Computed values

Calculations on the (11-20) surface plane of rhombohedral NaLaOSe (R3m) (film thickness 10.0 Å) with r2SCAN yield an EA of 2.1 eV. Calculations on a (11-20) film of LiGaTe2 (about 11 Å thick (on the ordered crystal's own axes), with S for the outermost Te) with HSEsol yield an EA of 4.3 eV.